Computed values

With DD-PBE0 on HSE06 geometries, we obtain for a pair made of C substituting for O and a H interstitial (C_O–H_i) in monoclinic zirconium oxide (P21/c) (charge 0, spin 1/2, on the O site with 3 Zr at a mean 2.09 Å, about C1 symmetry, nucleus: Zr with 6 O at 2.04 to 2.29 Å and 1 C at 2.33 Å, 2.33 Å from the atom with the most spin) (remark: this charge is never the stable one; the isotropic part is numerically unsure by about 3 MHz; the isotropic part lacks core polarization) an isotropic ⁹¹Zr HFCC of -39.0 MHz.
Calculations on Sb substituting for Hf (Sb_Hf) in ordered Hf0.5Zr0.5O2 (Pc) (polar orthorhombic phase, Hf and Zr in alternate (001) planes, charge -2, spin 1/2, about C1 symmetry, nucleus: Zr with 7 O at 2.08 to 2.29 Å, 3.33 Å from the atom with the most spin) with DD-PBE0 on HSE06 geometries (remark: hardly checked against measurements for such a metal; this charge is never the stable one; a lower, rearranged state exists; much of the isotropic part may be the PAW potential's error; the isotropic part is numerically unsure by about 3 MHz; the orbital term is left out, and may be large; the isotropic part lacks core polarization) yield an isotropic ⁹¹Zr HFCC of 43.7 MHz.